Ru substituting for Co at the Σ5 (310)[001] symmetric tilt grain boundary in fluorite CoSi2, one solute atom per 0.89 nm²; DFT (PBEsol) (remark: not checked against measurements; the fracture surfaces are metastable); free-surface minus interface segregation energy per solute atom (Rice-Wang, negative = embrittling), with the most stable site on either fracture surface: -0.81 eV
monoclinic hafnia, silicon-fluorine pair (SiHf–FO), charge 0, spin 1/2, on the O site with 3 Hf at a mean 2.08 Å, about C1 symmetry, nucleus: O with 3 Hf at 2.08 to 2.18 Å, 2.44 Å from the atom with the most spin; PBEsol on HSE06 geometries; Fermi contact hyperfine coupling a_iso of ¹⁷O: -58.8 MHz; ¹⁷O anisotropic hfi parameter (A∥ − a)/2: -6.34 MHz; ¹⁷O nuclear quadrupole coupling e²Qq/h: 0.61 MHz; net spin within the atom's Voronoi cell: 0.061 electrons
bixbyite In2O3 in Ia-3, Mo on In's site next to Si on In's site, charge +2, spin 1, on the In site with 6 O at a mean 2.19 Å and the In site with 6 O at a mean 2.19 Å, about C1 symmetry, nucleus: In with 6 O at 2.12 to 2.33 Å, 3.4 Å from the atom with the most spin; HSE06 hybrid DFT (remark: rough, as it's sensitive to the k-mesh; the isotropic part lacks core polarization); principal ¹¹⁵In hyperfine coupling constant of smallest magnitude: 54.4 MHz; intermediate-magnitude principal value of the ¹¹⁵In hyperfine tensor: 54.6 MHz; principal ¹¹⁵In hyperfine coupling constant of largest magnitude: 57.5 MHz
gaseous InMe(OMe), name: methoxo(methyl)indium; binary-encounter-Bethe (BEB) theory on Hartree-Fock orbitals with an ωB97M-V threshold (remark: this method missed its lab check); maximum total EI cross section: 11.6 Å²